Computed values

Substitutional boron on the hafnium site in m-HfO2 (charge 0, spin 1/2, about C1 symmetry, nucleus: O with 3 Hf at 2.11 to 2.23 Å and 1 O at 2.19 Å, with the most spin) was studied in DFT-HSE06, where its oxygen-17 hyperfine interaction tensor eigenvalue closest to zero equals 65.7 MHz, its oxygen-17 hyperfine interaction tensor eigenvalue with the middle absolute value equals 66.1 MHz, its ¹⁷O HFC principal value A_ii (greatest in magnitude) equals -247 MHz and its core contribution to the ¹⁷O Fermi contact term equals 89.7 MHz.

Within DFT-HSE06, substitutional tungsten on the indium site adjacent to a vacancy on the zinc sublattice in monoclinic ZnGaInO4 in P2/m (Ga and Zn ordered in rows, charge +2, spin 1/2, on the In site with 6 O at a mean 2.19 Å, about C1 symmetry, nucleus: O with 1 Ga at 1.87 Å and 1 Zn at 2.00 Å, with the most spin) (remark: not fully relaxed) is found to have an oxygen-17 hyperfine interaction tensor eigenvalue closest to zero of 82.4 MHz, an oxygen-17 hyperfine interaction tensor eigenvalue with the middle absolute value of 83.8 MHz, a ¹⁷O HFC principal value A_ii (greatest in magnitude) of -302 MHz and a core contribution to the ¹⁷O Fermi contact term of 110 MHz.

Within DFT-HSE06, interstitial N in monoclinic ZrO2 in P21/c (charge +2, spin 1/2, about C1 symmetry, nucleus: O with 1 N at 1.35 Å and 3 Zr at 2.24 to 2.46 Å, 1.35 Å from the atom with the most spin) is found to have an oxygen-17 hyperfine interaction tensor eigenvalue closest to zero of 8.29 MHz, an oxygen-17 hyperfine interaction tensor eigenvalue with the middle absolute value of 10.7 MHz, a ¹⁷O HFC principal value A_ii (greatest in magnitude) of -70.8 MHz and a core contribution to the ¹⁷O Fermi contact term of 20.0 MHz.

Substitutional phosphorus on the oxygen site in monoclinic Ga2O3 (charge +2, spin 1/2, on the O site with 3 Ga at a mean 1.91 Å, about C1 symmetry, nucleus: O with 1 P at 1.64 Å and 2 Ga at 1.95 to 2.23 Å, 1.64 Å from the atom with the most spin) was studied in DFT-HSE06 (remark: this charge is never the stable one), where its oxygen-17 hyperfine interaction tensor eigenvalue closest to zero equals 4.40 MHz, its oxygen-17 hyperfine interaction tensor eigenvalue with the middle absolute value equals 4.88 MHz, its ¹⁷O HFC principal value A_ii (greatest in magnitude) equals -43.8 MHz and its core contribution to the ¹⁷O Fermi contact term equals 13.3 MHz.

Interstitial O in alpha-Al2O3 in R-3c (charge +1, spin 1/2, about C1 symmetry, nucleus: O with 1 O at 1.33 Å and 1 Al at 1.76 Å, part of the defect and with the most spin) was studied in DFT-HSE06, where its oxygen-17 hyperfine interaction tensor eigenvalue closest to zero equals 62.4 MHz, its oxygen-17 hyperfine interaction tensor eigenvalue with the middle absolute value equals 64.5 MHz, its ¹⁷O HFC principal value A_ii (greatest in magnitude) equals -251 MHz and its core contribution to the ¹⁷O Fermi contact term equals 88.0 MHz.

Within DFT-HSE06, substitutional tin on the silicon site adjacent to a native oxygen interstitial in α-quartz SiO2 in P3_221 (charge +2, spin 1, about C1 symmetry, nucleus: O with 2 Si at 1.61 to 1.62 Å, 2.59 Å from the atom with the most spin) is found to have an oxygen-17 hyperfine interaction tensor eigenvalue closest to zero of 0.29 MHz, an oxygen-17 hyperfine interaction tensor eigenvalue with the middle absolute value of 0.36 MHz, a ¹⁷O HFC principal value A_ii (greatest in magnitude) of -3.34 MHz and a core contribution to the ¹⁷O Fermi contact term of 0.69 MHz.

Substitutional phosphorus on the oxygen site in rock-salt MgO (charge +2, spin 1/2, about C2 symmetry, nucleus: O with 6 Mg at 1.94 to 2.14 Å, 3.15 Å from the atom with the most spin, mean of 2 alike) was studied in DFT-HSE06 (remark: this charge is never the stable one), where its oxygen-17 hyperfine interaction tensor eigenvalue closest to zero equals 1.45 MHz, its oxygen-17 hyperfine interaction tensor eigenvalue with the middle absolute value equals 1.58 MHz, its ¹⁷O HFC principal value A_ii (greatest in magnitude) equals 1.71 MHz and its core contribution to the ¹⁷O Fermi contact term equals -0.22 MHz.

A vacancy on the hafnium sublattice adjacent to a vacancy on the oxygen sublattice in monoclinic ZrHfO4 in Pc (polar orthorhombic phase, Hf and Zr in alternate (001) planes, charge -1, spin 1/2, on the O site with 2 Hf and 1 Zr at a mean 2.11 Å, about C1 symmetry, nucleus: O with 2 Zr at 2.10 Å, 1 O at 2.22 Å and 1 Hf at 2.70 Å, with the most spin) was studied in DFT-HSE06 (remark: this charge is never the stable one), where its oxygen-17 hyperfine interaction tensor eigenvalue closest to zero equals 63.3 MHz, its oxygen-17 hyperfine interaction tensor eigenvalue with the middle absolute value equals 64.7 MHz, its ¹⁷O HFC principal value A_ii (greatest in magnitude) equals -257 MHz and its core contribution to the ¹⁷O Fermi contact term equals 92.8 MHz.